Computed values

the sodium selenide Na2Se5 [C2/m, #12] (+2.25% shear deformation between [001] and [010]) was studied in HSE03, where its photon energy at which the absorption coefficient reaches 10 μm⁻¹ equals 1.794 eV, its spectral reflectance at 589 nm equals 38.93 %, its refractive index at 589 nm equals 4.138, its 589 nm extinction coefficient equals 0.840, its refractive index at 193 nm equals 1.434 and its 193 nm extinction coefficient equals 1.193.